First-principles data

rev-vdW-DF2 run on reaction Ru(acac)2* → Ru(CH3C(O)CC(CH3)O)(acac)* + H* on Ru/Si-terminated CsCl-type RuSi(110), acac: acetylacetonate finished: length of the breaking C-H bond in the transition state = 1.55 angstrom, magnitude of the imaginary vibrational wavenumber at the saddle point, slab kept rigid = 813 1/cm, net adsorbate charge at the transition state from Bader analysis = -1.23 e, ZPE correction to the forward barrier = -0.17 eV
harmonic transition-state theory on rev-vdW-DF2 run on the reaction SiClF* → SiCl* + F* on Si/Ti-terminated C54-TiSi2(131) (axes a < b < c) (remark: this method missed its lab check on barriers) finished: lg(k_fwd/s⁻¹) at 200 °C = 11.2, lg(k_fwd/s⁻¹) at 300 °C = 11.5, lg(k_fwd/s⁻¹) at 400 °C = 11.7, log10 of the site-normalized backward rate constant in s⁻¹ at unit coverages, 300 °C = 8.4
ωB97X-D3(BJ) run on gaseous ZrCp2Cl⁺, singlet, cation of: chlorobis(cyclopentadienyl)zirconium finished: ZPE correction = 4.695 eV
HSE06 hybrid DFT run on zinc-blende InAs (F-43m, No. 216), tin dopant on an arsenic site, net charge -1 e finished: Sn self-force constant (same in all directions) = 10.5 eV/Å²